Relaxed structures from a DFT study of interstitial O near the interface of amorphous HfO2 on amorphous Al2O3

They can include metastable forms and reference structures, such as a clean host or a free molecule. Learned potentials proposed many of the starting structures, and made any amorphous part.

A periodic cell (Al52Hf40O159, charge -2), relaxed in r2SCAN:
251
Lattice="11 0 0 0 11 0 0 0 23.3476" pbc="T T T"
O 0.817 4.487 0.136
Al 7.922 5.478 0.051
Al 3.329 7.081 0.061
Hf 0.092 6.565 0.194
Hf 4.68 2.1 0.394
Hf 1.271 9.486 0.385
O 9.914 2.901 0.484
O 2.425 0.194 0.552
O 3.653 5.369 0.64
Hf 8.204 1.966 0.869
Hf 4.899 9.637 0.904
O 10.262 8.389 1.104
Hf 8.046 8.867 1.063
O 7.976 6.818 1.213
O 1.78 7.552 1.178
O 7.903 4.263 1.37
O 8.51 0.001 1.502
O 4.401 7.617 1.463
O 1.106 1.931 1.747
O 5.132 3.648 1.847
O 10.359 5.715 1.992
O 4.536 1.174 2.103
Hf 0.172 3.767 2.113
O 6.372 9.675 2.228
Hf 4.903 5.625 2.274
O 1.098 9.719 2.471
O 3.607 9.917 2.488
Hf 2.498 0.679 2.731
O 7.179 1.794 2.735
O 1.756 4.433 2.994
Hf 8.423 5.278 2.981
Hf 2.767 8.204 3.098
Hf 10.616 8.223 3.118
O 8.574 9.018 3.203
O 6.572 6.358 3.399
Hf 7.515 10.9 3.421
O 9.641 3.549 3.479
Hf 5.34 2.597 3.602
O 3.722 6.519 3.609
O 1.151 7.116 3.834
O 3.529 1.889 4.154
O 4.565 4.419 4.246
O 9.375 6.874 4.169
O 7.179 4.059 4.292
O 1.353 0.834 4.434
O 9.074 0.651 4.504
Hf 2.427 5.294 4.618
Hf 7.484 7.897 4.696
O 3.116 8.858 4.946
O 10.787 9.159 4.925
Hf 8.458 2.627 4.982
O 6.684 9.84 5.113
O 6.472 1.658 5.179
Hf 10.833 0.093 5.441
O 1.885 3.554 5.559
Hf 5.665 5.574 5.609
O 5.609 7.601 5.579
O 7.623 6.181 5.901
O 4.199 0.304 6.069
Hf 2.627 1.665 6.064
O 9.977 5.056 6.101
O 1.242 6.036 6.141
Hf 10.464 7.177 6.06
Hf 4.621 9.314 6.063
O 10.356 2.147 6.21
O 8.675 8.498 6.202
O 3.757 5.846 6.454
O 1.423 0.043 6.849
O 4.338 2.87 6.927
O 8.089 3.174 6.887
Hf 0.571 4.103 7.003
Hf 5.666 1.286 7.14
O 0.892 8.217 7.314
O 9.873 10.628 7.341
Hf 7.866 9.837 7.397
O 7.701 0.823 7.511
O 6.208 4.989 7.507
Hf 8.366 5.111 7.478
Hf 2.493 6.935 7.698
O 5.824 10.145 7.738
O 1.613 2.453 7.831
O 3.689 8.673 7.83
O 9.63 6.85 7.869
Hf 9.394 1.799 8.042
Hf 0.599 9.949 8.334
O 10.031 3.812 8.427
O 1.474 5.296 8.429
Hf 4.816 4.044 8.594
O 3.827 0.82 8.66
O 5.952 2.383 8.908
O 8.289 9.199 9.228
O 10.955 0.823 9.343
O 4.067 5.917 9.286
Hf 4.257 9.957 9.404
O 8.309 5.486 9.532
Hf 2.177 1.658 9.592
O 3.148 3.517 9.721
O 2.086 10.338 9.725
Hf 9.392 7.341 9.821
O 2.165 7.311 9.927
O 10.932 8.712 9.906
O 8.825 2.18 9.966
O 5.747 8.465 10.006
Hf 2.128 5.225 10.312
O 5.806 10.961 10.438
Hf 9.536 4.055 10.492
O 0.729 3.787 10.553
O 5.577 4.012 10.779
Hf 5.55 1.919 10.864
Hf 4.496 7.147 10.855
O 10.498 6.058 10.976
Hf 7.229 9.609 10.99
O 3.678 1.49 11.249
O 3.594 8.959 11.221
Hf 10.151 0.85 11.262
Hf 1.477 8.903 11.332
O 8.347 7.888 11.457
O 1.236 1.451 11.574
O 8.215 0.277 11.732
O 8.214 4.438 12.025
Al 6.489 4.78 12.028
O 3.189 5.96 12.017
O 6.112 6.523 12.003
O 10.105 2.695 12.094
O 10.934 10.12 12.091
Al 0.809 3.171 12.216
Al 2.696 1.22 12.72
O 6.42 2.086 12.687
Al 10.712 6.281 12.737
O 1.085 7.454 12.81
Al 7.461 7.354 12.953
O 6.821 9.113 12.958
O 0.586 4.773 13.085
O 2.088 10.466 13.185
Al 8.083 1.345 13.298
O 2.188 2.916 13.339
O 9.041 6.345 13.523
Al 2.725 6.624 13.63
O 4.179 0.686 13.692
O 9.778 0.738 13.672
O 6.561 4.651 13.822
Al 0.289 10.674 13.858
Al 8.343 4.561 13.95
O 3.497 8.213 14.005
Al 5.587 1.564 14.216
O 8.592 2.823 14.277
Al 3.524 10.027 14.252
O 6.994 0.487 14.497
O 4.348 5.921 14.51
Al 6.813 9.726 14.63
Al 1.486 4.075 14.663
O 6.737 7.33 14.732
O 0.82 1.196 14.885
Al 10.166 2.108 14.922
Al 4.877 7.585 15.04
Al 5.396 4.68 15.121
O 1.913 5.829 15.051
O 10.795 9.628 15.19
O 5.216 2.896 15.335
O 10.8 3.801 15.337
O 5.156 9.519 15.251
O 8.19 9.195 15.609
O 8.391 5.216 15.779
O 2.979 10.726 15.78
Al 8.173 7.322 15.91
Al 2.178 1.31 16.015
O 2.385 3.179 15.955
O 9.954 7.091 16.181
O 9.562 1.203 16.323
Al 10.203 5.185 16.414
Al 9.266 10.408 16.383
Al 0.042 8.459 16.482
O 4.358 7.437 16.719
Al 2.211 6.24 16.795
O 5.866 4.928 16.875
O 5.226 0.793 17.035
Al 4.37 10.294 16.963
Al 5.489 2.449 17.093
O 1.624 7.928 17.12
O 7.223 2.856 17.349
O 0.671 5.533 17.331
Al 7.648 4.667 17.351
O 7.387 7.205 17.535
Al 8.445 1.624 17.602
O 10.332 9.687 17.622
O 2.49 1.532 17.709
Al 2.549 3.367 17.75
O 8.002 10.932 17.687
O 3.192 5.182 17.831
O 9.542 4.376 17.904
Al 5.649 7.676 17.874
O 5.618 9.413 18.028
O 3.022 10.065 18.214
O 4.42 3.19 18.379
Al 4.899 5.01 18.434
Al 2.145 8.656 18.659
O 1.15 3.56 18.853
Al 6.978 10.152 18.89
Al 0.142 5.073 19.017
O 9.097 2.071 19.14
O 7.622 5.131 19.099
Al 2.65 0.518 19.233
O 5.319 6.579 19.195
Al 10.679 10.379 19.233
Al 8.049 6.988 19.371
O 0.831 0.659 19.487
O 9.792 6.768 19.505
Al 8.823 3.842 19.604
O 0.685 8.984 19.623
O 7.786 8.812 19.678
O 1.176 6.24 19.931
O 3.06 7.916 19.944
O 6.738 0.515 20.082
Al 0.972 2.349 20.136
O 2.732 2.052 20.18
O 5.38 4.411 20.297
Al 3.99 3.206 20.374
Al 0.056 7.54 20.428
O 9.491 10.838 20.418
O 10.343 4.14 20.497
Al 8.298 1.306 20.595
O 3.611 10.714 20.611
Al 2.732 6.302 20.795
O 7.882 3.078 20.929
Al 5.757 6.053 21.04
O 5.618 9.43 20.999
O 2.999 4.514 21.112
O 7.278 6.944 21.071
Al 3.927 8.942 21.108
Al 5.251 0.281 21.175
O 5.049 2.189 21.384
Al 7.158 8.67 21.494
Al 6.379 3.451 21.672
O 4.332 6.886 21.743
O 0.555 2.381 21.869
O 0.157 8.068 22.113
Al 9.595 10.649 22.175
Al 10.473 3.811 22.334
O 8.537 1.036 22.364
O 1.967 6.318 22.422
O 8.6 9.246 22.439
O 6.456 5.056 22.472
O 9.552 5.417 22.657
O 3.2 8.894 22.805
Al 2.529 4.506 22.888
O 0.134 10.953 22.939
O 5.184 0.207 22.985
O 6.579 2.552 23.248
O 2.857 2.753 23.204
O 6.391 8.633 23.242
Al 1.327 1.52 23.306

A periodic cell (Al52Hf40O159, charge -2), relaxed in r2SCAN:
251
Lattice="11 0 0 0 11 0 0 0 23.3476" pbc="T T T"
Al 3.3 7.159 0.01
O 0.812 4.484 0.195
Hf 0.064 6.479 0.315
Hf 1.169 9.568 0.332
Hf 4.74 2.241 0.462
O 9.752 3.049 0.55
O 3.77 5.447 0.534
O 7.17 7.347 0.535
O 10.214 9.918 0.544
O 2.567 0.106 0.666
Hf 8.202 1.891 0.861
Hf 8.276 9.012 1.017
Hf 4.564 9.924 1.006
O 1.731 7.617 1.147
O 4.402 7.809 1.338
O 9.826 7.682 1.417
O 8.405 0.092 1.61
O 1.05 1.817 1.59
O 7.479 5.016 1.576
O 6.353 9.75 1.808
O 5.078 3.761 1.95
Hf 5.348 5.832 1.862
O 4.522 1.153 2.075
O 10.212 5.378 2.087
Hf 0.104 3.6 2.18
O 1.08 9.732 2.49
Hf 2.399 0.653 2.764
O 7.104 1.872 2.766
O 3.602 9.922 2.789
O 1.711 4.314 3.017
Hf 2.826 8.043 3.077
Hf 10.641 8.361 3.165
O 8.494 9.098 3.22
Hf 8.498 5.235 3.29
O 3.856 6.306 3.312
Hf 7.305 10.891 3.346
O 6.606 6.447 3.506
O 9.526 3.369 3.551
Hf 5.274 2.648 3.672
O 1.121 7.124 3.703
O 3.454 1.828 4.133
O 9.42 6.946 4.194
O 1.198 0.852 4.405
O 7.073 4.006 4.385
Hf 2.571 5.146 4.537
O 8.883 0.513 4.562
O 4.486 4.27 4.586
Hf 7.467 7.934 4.707
O 6.297 9.709 4.725
Hf 8.331 2.477 5.03
O 3.146 8.412 5.03
O 10.763 9.128 5.047
O 6.363 1.581 5.22
Hf 10.717 0.101 5.479
O 1.845 3.513 5.544
Hf 5.767 5.537 5.613
O 7.763 6.077 5.792
O 5.705 7.534 5.842
Hf 2.567 1.617 6.046
Hf 4.608 9.254 5.993
O 4.096 0.217 6.085
O 10.091 5.095 6.122
O 1.395 6.064 6.07
Hf 10.568 7.177 6.08
O 10.276 2.06 6.187
O 8.522 8.613 6.241
O 3.88 5.615 6.715
O 1.373 0.018 6.819
O 4.226 2.765 6.878
O 8.133 3.18 6.898
Hf 0.647 4.135 7.025
Hf 5.579 1.23 7.191
O 0.932 8.2 7.355
O 9.864 10.636 7.436
O 6.32 4.974 7.512
Hf 8.439 5.114 7.481
O 7.664 0.845 7.56
Hf 7.887 9.85 7.585
Hf 2.575 6.942 7.697
O 5.839 10.103 7.669
O 1.599 2.432 7.835
O 9.62 6.93 7.858
O 3.709 8.672 7.869
Hf 9.386 1.811 8.066
Hf 4.677 4.148 8.341
O 10.074 3.812 8.426
O 1.492 5.331 8.435
Hf 0.63 9.942 8.355
O 3.861 0.797 8.682
O 5.869 2.507 8.82
O 4.073 5.947 9.321
O 10.995 0.838 9.373
O 8.356 9.225 9.366
Hf 4.291 9.934 9.426
O 8.381 5.493 9.543
Hf 2.198 1.67 9.614
O 3.197 3.528 9.686
O 2.116 10.336 9.744
Hf 9.424 7.339 9.861
O 10.959 8.716 9.927
O 8.829 2.199 9.989
O 2.154 7.311 9.953
O 5.789 8.468 10.034
Hf 2.168 5.241 10.327
O 5.878 0.004 10.384
Hf 9.573 4.051 10.513
O 0.785 3.771 10.562
Hf 5.531 2.018 10.773
O 5.567 4.042 10.882
Hf 4.562 7.127 10.895
O 10.539 6.055 11.007
Hf 7.236 9.636 11.065
O 3.692 1.496 11.244
O 3.636 8.942 11.233
Hf 10.202 0.829 11.282
Hf 1.515 8.88 11.34
O 8.387 7.893 11.505
O 1.272 1.438 11.601
O 8.278 0.257 11.764
O 3.212 5.967 12.029
O 10.148 2.685 12.108
O 8.262 4.453 12.059
Al 6.527 4.77 12.086
O 6.16 6.52 12.056
O 10.979 10.108 12.116
Al 0.854 3.162 12.232
O 6.467 2.055 12.628
Al 2.737 1.201 12.728
Al 10.748 6.275 12.768
O 1.118 7.45 12.847
Al 7.506 7.355 12.984
O 6.835 9.111 13.007
O 0.634 4.767 13.097
O 2.129 10.449 13.217
Al 8.121 1.337 13.296
O 2.234 2.905 13.359
O 9.082 6.346 13.57
Al 2.745 6.617 13.647
O 4.238 0.648 13.657
O 9.818 0.719 13.699
O 6.595 4.593 13.869
Al 0.335 10.656 13.879
Al 8.382 4.54 13.977
O 3.551 8.196 14.012
Al 5.631 1.562 14.14
O 8.631 2.801 14.29
Al 3.58 10.018 14.265
O 7.021 0.493 14.509
O 4.377 5.87 14.503
Al 1.522 4.071 14.675
O 6.769 7.297 14.742
Al 6.844 9.735 14.672
O 0.87 1.185 14.893
Al 10.212 2.092 14.924
Al 4.916 7.537 15.033
Al 5.395 4.61 15.136
O 1.944 5.823 15.076
O 10.835 9.619 15.228
O 10.834 3.787 15.336
O 5.192 9.503 15.298
O 5.233 2.802 15.365
O 8.234 9.176 15.621
O 8.43 5.181 15.791
O 3.063 10.776 15.785
Al 8.217 7.286 15.89
Al 2.206 1.323 16.04
O 2.404 3.184 15.986
O 9.989 7.056 16.206
O 9.655 1.195 16.345
Al 10.239 5.147 16.436
Al 9.339 10.395 16.38
Al 0.063 8.431 16.518
O 4.361 7.367 16.699
Al 2.245 6.219 16.822
O 5.876 4.859 16.88
Al 4.367 10.281 17.004
Al 5.52 2.388 17.139
O 1.634 7.891 17.153
O 5.294 0.724 17.29
Al 7.666 4.612 17.337
O 7.264 2.809 17.372
O 0.709 5.473 17.358
O 7.388 7.146 17.488
Al 8.539 1.627 17.613
O 8.035 10.95 17.631
O 2.534 1.535 17.737
O 10.364 9.663 17.658
Al 2.555 3.368 17.785
Al 5.655 7.628 17.839
O 9.569 4.307 17.907
O 3.211 5.162 17.877
O 5.574 9.349 18.053
O 2.977 10.037 18.197
O 4.428 3.156 18.403
Al 4.925 4.965 18.452
Al 2.133 8.626 18.694
Al 6.94 10.216 18.758
O 1.172 3.527 18.938
Al 0.151 5.04 19.051
O 7.64 5.087 19.074
Al 2.715 0.486 19.243
O 9.174 2.008 19.18
O 5.353 6.558 19.174
Al 8.055 6.931 19.271
Al 10.731 10.342 19.28
O 0.883 0.628 19.469
O 9.789 6.801 19.455
O 7.719 8.809 19.505
Al 8.829 3.792 19.611
O 0.704 8.936 19.701
O 1.17 6.23 19.944
O 3.105 7.891 19.924
O 6.798 0.396 20.149
Al 1.019 2.277 20.182
O 2.776 1.976 20.274
O 5.396 4.406 20.265
Al 4.016 3.181 20.398
O 10.26 4.258 20.538
Al 0.023 7.492 20.48
O 3.818 10.646 20.516
O 9.54 10.742 20.473
Al 8.387 1.208 20.641
Al 2.735 6.287 20.784
O 7.885 2.99 20.909
Al 5.758 6.065 20.99
O 7.312 6.941 20.989
O 3.029 4.508 21.114
Al 3.995 8.88 21.13
Al 7.277 8.688 21.223
Al 5.332 0.268 21.264
O 5.116 2.209 21.412
O 5.679 9.344 21.463
Al 6.422 3.468 21.654
O 4.355 6.927 21.706
O 0.553 2.523 21.879
O 10.993 7.946 22.191
O 0.664 0.049 22.344
Al 9.814 10.591 22.276
O 8.727 1.034 22.414
Al 10.414 3.87 22.369
O 6.429 5.081 22.413
O 1.97 6.319 22.413
O 8.345 9.394 22.369
O 3.161 8.938 22.743
O 9.462 5.473 22.758
Al 2.536 4.547 22.896
O 5.208 0.348 23.046
Al 1.485 1.5 23.155
O 2.902 2.769 23.195
O 6.648 2.697 23.311
Al 7.795 5.797 23.323

A periodic cell (Al52Hf40O159, charge -2), relaxed in r2SCAN:
251
Lattice="11 0 0 0 11 0 0 0 23.3476" pbc="T T T"
O 6.655 2.727 -0.001
Al 7.785 5.704 0.021
Al 3.303 7.152 0.04
O 0.751 4.505 0.117
O 9.641 3.129 0.348
Hf 0.024 6.496 0.301
Hf 1.167 9.477 0.308
O 2.383 0.126 0.484
Hf 4.741 2.255 0.474
O 3.767 5.444 0.526
O 7.046 7.226 0.603
Hf 8.221 1.827 0.959
Hf 4.467 9.992 1.021
Hf 7.999 8.915 1.111
O 1.722 7.602 1.184
O 9.972 8.152 1.191
O 4.379 7.822 1.363
O 8.512 10.887 1.446
O 0.982 1.923 1.627
O 7.419 4.981 1.62
Hf 5.359 5.789 1.852
O 6.245 9.754 1.858
O 4.248 1.082 1.965
O 5.016 3.729 1.973
O 10.073 5.562 1.964
Hf 10.774 3.592 2.181
O 0.792 9.882 2.316
O 6.727 1.569 2.493
Hf 2.27 0.713 2.72
O 9.256 2.255 2.687
O 3.342 9.899 2.69
O 1.495 4.298 2.984
Hf 2.844 7.962 3.087
Hf 10.598 8.386 3.153
O 8.391 9.015 3.198
O 3.81 6.229 3.281
Hf 8.416 5.345 3.397
Hf 7.315 10.881 3.417
O 6.499 6.476 3.534
Hf 5.27 2.599 3.685
O 1.093 7.173 3.691
O 3.436 1.817 4.12
O 9.775 4.06 4.09
O 7.088 3.882 4.234
O 9.414 7.017 4.231
O 1.222 0.82 4.437
Hf 2.488 5.043 4.424
O 8.896 0.457 4.612
O 4.473 4.253 4.586
O 6.244 9.685 4.692
Hf 8.597 2.554 4.827
Hf 7.432 7.929 4.769
O 3.206 8.406 5.013
O 10.795 9.142 5.025
O 6.429 1.5 5.118
Hf 10.74 0.088 5.507
O 1.861 3.482 5.548
Hf 5.724 5.515 5.619
O 7.768 5.969 5.665
O 5.73 7.517 5.94
O 1.496 6.068 6.033
Hf 4.623 9.255 6.022
O 4.132 0.218 6.085
Hf 2.595 1.602 6.055
Hf 10.652 7.22 6.108
O 10.373 2.064 6.159
O 8.491 8.697 6.219
O 10.19 5.239 6.296
O 1.418 0.002 6.844
O 8.237 3.199 6.777
O 3.952 5.583 6.805
O 4.286 2.766 6.865
Hf 0.714 4.154 7.045
Hf 5.645 1.249 7.121
O 0.986 8.197 7.372
O 6.378 4.959 7.495
Hf 8.481 5.115 7.464
O 9.899 10.649 7.45
O 7.693 0.865 7.577
Hf 7.92 9.881 7.631
Hf 2.647 6.925 7.699
O 5.874 10.125 7.668
O 1.645 2.445 7.845
O 9.547 7.07 7.847
O 3.735 8.68 7.884
Hf 9.403 1.852 8.012
O 10.107 3.816 8.422
Hf 4.744 4.15 8.37
Hf 0.66 9.95 8.382
O 1.505 5.378 8.455
O 3.887 0.818 8.696
O 5.923 2.486 8.8
O 4.109 5.948 9.343
O 0.043 0.847 9.37
O 8.411 9.285 9.418
Hf 4.313 9.961 9.431
O 8.423 5.496 9.521
Hf 2.218 1.672 9.621
O 3.229 3.535 9.682
O 2.143 10.347 9.759
Hf 9.439 7.36 9.861
O 0.008 8.697 9.938
O 8.879 2.197 9.966
O 2.243 7.329 10.002
O 5.807 8.481 10.033
Hf 2.215 5.24 10.339
O 5.893 0.01 10.399
Hf 9.599 4.061 10.504
O 0.816 3.782 10.566
Hf 5.539 2.016 10.746
O 5.614 4.048 10.818
Hf 4.549 7.169 10.901
O 10.55 6.06 11.006
Hf 7.25 9.648 11.08
Hf 10.208 0.85 11.26
O 3.701 1.513 11.256
O 3.667 8.996 11.264
Hf 1.543 8.902 11.365
O 8.384 7.891 11.504
O 1.277 1.447 11.613
O 8.283 0.281 11.764
O 8.271 4.464 12.041
O 3.23 5.952 12.045
O 10.159 2.699 12.106
Al 6.535 4.781 12.055
O 6.154 6.528 12.05
O 10.977 10.121 12.106
Al 0.865 3.174 12.235
O 6.461 2.071 12.613
Al 2.739 1.214 12.732
Al 10.755 6.283 12.763
O 1.128 7.455 12.854
Al 7.501 7.356 12.981
O 6.841 9.116 13.015
O 0.635 4.774 13.107
O 2.126 10.45 13.21
Al 8.123 1.354 13.286
O 2.245 2.921 13.364
O 9.086 6.353 13.568
Al 2.748 6.615 13.648
O 4.231 0.655 13.667
O 9.812 0.73 13.703
O 6.597 4.604 13.846
Al 0.327 10.67 13.864
Al 8.384 4.556 13.958
O 3.55 8.201 14.005
Al 5.627 1.578 14.122
O 8.634 2.82 14.281
Al 3.575 10.021 14.258
O 7.017 0.511 14.5
O 4.377 5.879 14.5
Al 1.528 4.078 14.681
O 6.763 7.296 14.743
Al 6.84 9.754 14.669
O 0.871 1.197 14.878
Al 10.213 2.108 14.912
Al 4.913 7.544 15.025
Al 5.402 4.623 15.118
O 1.95 5.829 15.083
O 10.832 9.633 15.22
O 5.236 2.819 15.347
O 10.84 3.797 15.347
O 5.189 9.508 15.294
O 8.231 9.188 15.608
O 8.432 5.198 15.785
O 3.045 10.768 15.782
Al 8.212 7.303 15.884
Al 2.196 1.322 16.036
O 2.412 3.18 15.988
O 9.984 7.076 16.21
O 9.659 1.21 16.334
Al 10.245 5.17 16.431
Al 9.338 10.411 16.355
Al 0.063 8.449 16.513
O 4.328 7.375 16.688
Al 2.265 6.241 16.821
O 5.867 4.89 16.866
Al 4.356 10.283 16.989
Al 5.513 2.394 17.116
O 1.629 7.909 17.158
O 5.28 0.729 17.264
O 7.256 2.831 17.342
Al 7.648 4.637 17.314
O 0.716 5.499 17.358
O 7.375 7.181 17.482
Al 8.522 1.642 17.578
O 10.357 9.69 17.645
O 8.018 10.965 17.602
O 2.489 1.524 17.741
Al 2.568 3.363 17.783
Al 5.633 7.63 17.823
O 9.582 4.344 17.911
O 3.203 5.168 17.886
O 5.558 9.351 18.037
O 2.982 10.043 18.204
O 4.427 3.157 18.372
Al 4.918 4.969 18.45
Al 2.124 8.639 18.7
Al 6.915 10.235 18.727
O 1.18 3.53 18.933
Al 0.168 5.04 19.036
O 7.628 5.118 19.045
O 9.149 2.033 19.144
Al 2.72 0.484 19.247
O 5.331 6.575 19.165
Al 8.033 6.957 19.263
Al 10.701 10.356 19.267
O 9.758 6.856 19.497
O 7.705 8.85 19.511
O 0.887 0.603 19.554
Al 8.82 3.827 19.575
O 0.685 8.96 19.69
O 3.076 7.904 19.948
O 1.14 6.241 19.969
O 6.725 0.429 20.092
O 2.795 1.988 20.25
Al 1.039 2.282 20.177
O 5.359 4.427 20.252
Al 4.008 3.209 20.426
O 9.456 10.767 20.414
O 10.27 4.24 20.513
Al 0.016 7.529 20.494
O 3.796 10.637 20.544
Al 8.287 1.282 20.574
O 7.838 3.042 20.84
Al 2.709 6.298 20.805
Al 5.74 6.068 20.984
O 7.275 6.961 20.968
O 2.992 4.52 21.132
Al 7.271 8.689 21.217
Al 3.998 8.872 21.152
Al 5.31 0.289 21.272
O 5.103 2.23 21.438
O 5.687 9.36 21.491
Al 6.431 3.455 21.711
O 4.347 6.955 21.717
O 0.529 2.412 21.868
O 0.076 8.075 22.198
Al 9.5 10.626 22.179
O 8.482 1.024 22.338
Al 10.414 3.891 22.304
O 6.419 5.087 22.399
O 1.955 6.352 22.436
O 8.379 9.273 22.453
O 9.435 5.598 22.678
O 3.125 8.947 22.774
Al 2.506 4.548 22.923
O 0.055 10.934 22.876
O 5.185 0.348 23.048
O 2.875 2.785 23.214
Al 1.377 1.567 23.26
